Computed values

Calculations on HfO2:Nd (18.8 cat%) in the monoclinic P21/c phase with compensating V_O on 4.69% of sites (σ = 0, single SQS configuration, Hf26Nd6O61) with r²SCAN+rVV10 (remark: not checked against measurements) yield an average high-frequency dielectric constant ε∞ of 4.47.
With r²SCAN+rVV10, we obtain for the tetragonal (P42/nmc) phase of HfO2 doped with Eu on 12.5% of cation sites, with 3.12% of the O sites vacant for charge compensation (σ = 0, single SQS configuration, Hf28Eu4O62) (remark: not checked against measurements; the tetragonal cell is distorted, and is tetragonal only on average) an average high-frequency dielectric constant ε∞ of 4.66.